Computed values

Ti(N(CH3)2)4 adsorbed on Si/Ti-terminated C54-TiSi2(131) (axes a < b < c) by rev-vdW-DF2 (remark: some starts fell apart, so it may be short-lived) → shortest bond from adsorbate Ti to surface Si 2.78 Å, shortest bond from adsorbate Ti to surface Ti 3.12 Å, shortest bond from adsorbate N to surface Ti 2.11 Å, shortest bond from adsorbate N to surface Si 1.92 Å, shortest bond from adsorbate C to surface Ti 2.48 Å, shortest bond from adsorbate H to surface Ti 2.04 Å